First-principles data

With r²SCAN, we obtain for ScCuZn2 intermetallic in Cmcm a reflectivity at 450 nm of 59 %, a reflectivity at 550 nm of 60 %, a reflectivity at 633 nm of 59 % and a reflectivity at 650 nm of 59 %.

With r²SCAN, we obtain for the strontium gallium germanide Sr2Ga2Ge3 in Cmcm a density of states at the Fermi energy of 0.34 per eV per atom.